DFT results

Crystal; Symmetry; System; Theory; Remark; Result
SnGe3Se3S; Amm2, no. 38; -; BEEF-vdW; -; volume per atom 25 A^3/atom
Cs2TlMnCl6; -; (110)-cut slab, thickness: approx. 8 Å, indexing: ordered cell, substitution: F for outermost Cl; HSEsol; -; largest local magnetic moment (spin contribution) 3.401 μB
SrMg2In6; Immm, no. 71; -; MACE-MPA-0 (machine-learned potential); -; bulk modulus B 33 GPa
Ti2Ru4Ni2AlSi3; I4mm; -; BEEF-vdW; doubtful: it includes the strain energy of another functional's geometry; E_f -0.6 eV per atom
Au2InBi; P-6m2, no. 187; -; HSE06; doubtful; AuBi–AuIn mixing energy (P63/mmc endmembers as reference) 4.618 meV atom⁻¹
corundum-type In2O3; R-3c; Cu substituting for In, 25% Cu; HLE17; -; "net spin magnetic moment per cell 2 μB; largest local magnetic moment (spin contribution) 0.785 μB"
Rb5NaO2Te; P4/mmm; neutral Rb vacancy (14-fold site), 36-atom cell; PBEsol; -; "net spin magnetic moment per cell 1 μB; largest local magnetic moment (spin contribution) 0.181 μB"
In4Al4Se7S; Pm, no. 6; -; r2SCAN+rVV10; -; "crystallographic density Dx 4.496 g/cm³; average distance from each atom to its closest neighbor 2.500 Å; lattice parameter a 8.103 Å; lattice parameter b 3.825 Å; unit-cell parameter c 13.73 Å; angle β between the conventional lattice vectors a and c 90.53 degrees"
orthorhombic CaZrO3; -; Si incorporated on the O sublattice (3-fold site), 1 out of 24; OFR2; doubtful: it includes the strain energy of another functional's geometry; energy of substitution 10.6 eV
Rb2HOCl; P21/m; (100) surface, 12.5 Å film; r2SCAN+rVV10; doubtful: it includes the strain energy of another functional's geometry; E_surf 0.3 J m⁻²
ZrPd2In; P4/mmm; (110) surface, 9.6 Å film; PBEsol; -; DOS within ~0.2 eV of EF 0.682 states/eV per atom
Ru3CoNiAl5; P4mm; (110) surface, 8.3 Å film; BEEF-vdW; -; work function φ 4.9 eV
BaSrSe2O6; R-3, no. 148; neutral native Se interstitial, supercell of 30 atoms; PBEsol; -; "calculated largest energy gap near the Fermi level 3.094 eV; calculated E_LUMO − E_HOMO 3.094 eV"
HfNiP; Pnma; neutral Ni vacancy, 24-atom cell; r²SCAN; -; DOS within ~0.4 eV of EF 0.446 states/eV per atom
In3Cu2Co2Sb3; P3m1, no. 156; Ga incorporated on the Co sublattice (next to 1 Cu, 1 In and 6 Sb), 1 out of 6; HISS; -; DOS within ~0.4 eV of EF 0.303 states/eV per atom
RbSr2O6I; R-3, no. 148; Te incorporated on the I sublattice, 1 out of 4; B3PW91; -; "calculated largest energy gap near the Fermi level 3.422 eV; calculated E_LUMO − E_HOMO 1.163 eV; net spin magnetic moment per cell 1 μB; largest local magnetic moment (spin contribution) 0.151 μB"